DFT results

formula & space group & case & functional & ΔE_LDA vs. competing-phase mixture [meV/atom] \\
\hline
monoclinic CGe23O48 & C2 & compare: mixture & LDA against the same mixture relaxed again & 151 \\